Simulation summary

| compound | space group | method | overall single-axis fraction of the CBM spin texture (HSE06) [%] | valence-band-edge valley splitting calculated with HSE06 [meV] | Eg^dir − Eg (HSE06+SOC) [eV] |
|---|---|---|---|---|---|
| trigonal Ba2Mg4Bi3Sb | P3m1 | HSE06 with spin-orbit coupling | 38 | 0.000 | 0.10 |